Simulation summary

formula & symmetry & theory & result \\
\hline
MgAgAu$_2$Zn$_2$ & P-3m1, #164 & DFT-r2SCAN & Im ε$_{inter}$ at ħω = 0.5 eV 62; Im ε$_{inter}$ at ħω = 0.75 eV 48; Im ε$_{inter}$ at ħω = 1 eV 49; Im ε$_{inter}$ at ħω = 1.25 eV 38; Im ε$_{inter}$ at ħω = 1.5 eV 21; Im ε$_{inter}$ at ħω = 2 eV 8.5 \\
Zr4PtCu & P4/mmm & DFT-r2SCAN & Im ε$_{inter}$ at ħω = 0.5 eV 75; Im ε$_{inter}$ at ħω = 0.75 eV 64; Im ε$_{inter}$ at ħω = 1 eV 44; Im ε$_{inter}$ at ħω = 1.25 eV 34; Im ε$_{inter}$ at ħω = 1.5 eV 25; Im ε$_{inter}$ at ħω = 2 eV 30 \\
Pd8GaGe2 & C2/m & DFT-r2SCAN & Im ε$_{inter}$ at ħω = 0.5 eV 75; Im ε$_{inter}$ at ħω = 0.75 eV 47; Im ε$_{inter}$ at ħω = 1 eV 24; Im ε$_{inter}$ at ħω = 1.25 eV 20; Im ε$_{inter}$ at ħω = 1.5 eV 19; Im ε$_{inter}$ at ħω = 2 eV 18 \\
Cu$_2$ZrSb$_2$O$_4$Se$_2$ & I4/mmm, #139 & DFT-r2SCAN & Im ε$_{inter}$ at ħω = 0.5 eV 0.03; Im ε$_{inter}$ at ħω = 0.75 eV 1.3; Im ε$_{inter}$ at ħω = 1 eV 2.4; Im ε$_{inter}$ at ħω = 1.25 eV 16; Im ε$_{inter}$ at ħω = 1.5 eV 9.3; Im ε$_{inter}$ at ħω = 2 eV 11 \\
TaNb3W2Mo6 & Immm & DFT-r2SCAN & Im ε$_{inter}$ at ħω = 0.5 eV 55; Im ε$_{inter}$ at ħω = 0.75 eV 42; Im ε$_{inter}$ at ħω = 1 eV 36; Im ε$_{inter}$ at ħω = 1.25 eV 36; Im ε$_{inter}$ at ħω = 1.5 eV 32; Im ε$_{inter}$ at ħω = 2 eV 27 \\
BaGaAl & Cm, #8 & DFT-r2SCAN & Im ε$_{inter}$ at ħω = 3 eV 16; Im ε$_{inter}$ at ħω = 5 eV 5.0 \\
MoNi$_2$Pt & Pnma, #62 & DFT-r2SCAN & Im ε$_{inter}$ at ħω = 3 eV 30; Im ε$_{inter}$ at ħω = 5 eV 8.1 \\
La$_2$PS & P4/mmm, #123 & r²SCAN+rVV10 & Im ε$_{inter}$ at ħω = 3 eV 5.0; Im ε$_{inter}$ at ħω = 5 eV 5.7 \\
La$_3$Cu$_4$Sn$_4$ & Immm, #71 & DFT-r2SCAN & Im ε$_{inter}$ at ħω = 3 eV 15; Im ε$_{inter}$ at ħω = 5 eV 10 \\
Ta$_2$C & Pnnm, #58 & DFT-r2SCAN & Im ε$_{inter}$ at ħω = 3 eV 16; Im ε$_{inter}$ at ħω = 5 eV 12 \\
Nb$_4$ZnInC$_2$ & P-6m2, #187 & DFT-r2SCAN & Im ε$_{inter}$ at ħω = 3 eV 18; Im ε$_{inter}$ at ħω = 5 eV 11 \\
TiCrGeC & P-3m1, #164 & DFT-r2SCAN & Im ε$_{inter}$ at ħω = 0.5 eV 62; Im ε$_{inter}$ at ħω = 0.75 eV 37; Im ε$_{inter}$ at ħω = 1 eV 31; Im ε$_{inter}$ at ħω = 1.25 eV 26; Im ε$_{inter}$ at ħω = 1.5 eV 23; Im ε$_{inter}$ at ħω = 2 eV 20 \\